Calculated properties

[r²SCAN+D4] TaI3F6 (C2): net magnetic moment μ = 0.00 μ_B/atom
[r2SCAN] TlAg4Te3 (P4/mmm): net magnetic moment μ = 0.00 μ_B/atom
[r²SCAN+rVV10] ZrN2 (I4/mcm): net magnetic moment μ = 0.00 μ_B/atom
[r2SCAN] Ti3N2H2 (R-3m): net magnetic moment μ = 0.00 μ_B/atom
[HSE06+D3] PtSbP (P2_13): net magnetic moment μ = 0.00 μ_B/atom
[r2SCAN] AgC2O2 (C2/m): net magnetic moment μ = 0.00 μ_B/atom
[r²SCAN+rVV10] KBeBO3 (C2/m): net magnetic moment μ = 0.00 μ_B/atom
[r2SCAN] Ho2RuGa (P4/mmm) (remark: 4f moments left out): net magnetic moment μ = 0.00 μ_B/atom
[HSE06+D3] KCdP (Pnma): net magnetic moment μ = 0.00 μ_B/atom
[r²SCAN+rVV10] HgSnI2 (P-3m1): net magnetic moment μ = 0.00 μ_B/atom
[HSE06] LiSrBi (F-43m): net magnetic moment μ = 0.00 μ_B/atom
[rev-vdW-DF2] CdI2-type TiBr2: net magnetic moment μ = 0.00 μ_B/atom